{"compound": "orthorhombic ZnPt₃Ba₂", "space_group": "Pmm2", "method": "DFT-r2SCAN", "small-sphere absorption in water over the 400–700 nm range [μm²/μm³]": 13, "small-sphere absorption in water over the 700–1350 nm range [μm²/μm³]": 5.7}
{"compound": "AgV4S8", "space_group": "C2/m", "method": "DFT-r2SCAN", "shortest V–S bond length [Å]": 2.30, "shortest Ag–S bond length [Å]": 2.57}
{"compound": "rhombohedral ZrBi₂SrO₆", "space_group": "R3", "method": "DFT-r2SCAN", "∂E_g/∂p [meV/GPa]": -7.1, "calculated volume deformation potential of the band gap a_V [eV]": 0.39, "calculated volume deformation potential of the minimum direct band gap [eV]": 1.16, "K [GPa]": 55.9}
{"compound": "trigonal MoW₂Te₂S₄", "space_group": "P3m1", "method": "r²SCAN+rVV10", "average Bader volume of W [Å³]": 13.3, "average Bader volume of Mo [Å³]": 15.0, "average Bader volume of Te [Å³]": 28.4, "average Bader volume of S [Å³]": 22.6}
{"compound": "orthorhombic NbPuCsO₆", "space_group": "Imma", "method": "DFT-r2SCAN", "shortest Nb–O bond length [Å]": 1.95, "shortest Pu–O bond length [Å]": 2.03, "shortest Cs–O bond length [Å]": 3.31}
{"compound": "tetragonal ordered Mg₂.₅Zn₀.₅In₂", "space_group": "P4/mmm", "method": "DFT-r2SCAN", "L* (CIELAB colour)": 94, "CIELAB a*": -2, "b* coordinate in CIELAB colour space": 1, "metric chroma C*_ab": 3}
{"compound": "monoclinic PuCaO₂I", "space_group": "P2₁/m", "method": "DFT-r2SCAN", "electron effective mass along [010] [m0]": 2.0}
{"compound": "trigonal PtCaSbO₆", "space_group": "P3̄1c", "method": "DFT-r2SCAN", "average spin moment per Pt atom including induced moments [μ_B]": 1}
{"compound": "rhombohedral AgSrTeBr", "space_group": "R3̄m", "method": "r²SCAN+rVV10", "shortest Ag–Te bond length [Å]": 2.86, "shortest Sr–Br bond length [Å]": 3.06}
{"compound": "La2Pt9Ga", "space_group": "Cmmm", "method": "DFT-r2SCAN", "orbital-resolved DOS at E_F for La 5d (eV⁻¹ per La atom)": 0.30, "orbital-resolved DOS at E_F for La 4f (eV⁻¹ per La atom)": 0.051, "orbital-resolved DOS at E_F for Pt 5d (eV⁻¹ per Pt atom)": 0.43, "orbital-resolved DOS at E_F for Ga 4s (eV⁻¹ per Ga atom)": 0.054, "orbital-resolved DOS at E_F for Ga 4p (eV⁻¹ per Ga atom)": 0.30}
{"compound": "monoclinic ThFeBr₆", "space_group": "C2/c", "method": "r²SCAN+U+rVV10 shifted to the HSE06 gap", "energy at which direct absorption first reaches 1 per micrometre [eV]": 4.20, "calculated onset–gap separation (E_onset − E_gap) [eV]": 0.55, "energy at which direct absorption first reaches 10 per micrometre [eV]": 4.61, "direct-transition absorption coefficient α(589 nm) [per μm]": 0.00, "limiting efficiency of a 0.5-micrometre-thick solar cell based on the direct absorption spectrum [%]": 0.1}
{"compound": "rhombohedral AlLa₉Ge₃S₂₁", "space_group": "R3", "method": "r²SCAN shifted to the HSE06 gap", "refractive index n (λ → ∞)": 2.50, "optical dielectric constant": 6.27, "n at 589 nm": 2.65, "birefringence Δn at long wavelengths": 0.003, "birefringence Δn at 589 nm": 0.002, "reciprocal dispersive power": 13}